SmAlH6 (R-3m) / G₀W₀@r2SCAN (remark: 4f levels left out) / theoretical E_g^dir (G0W0, no excitonic effects): 4.57 eV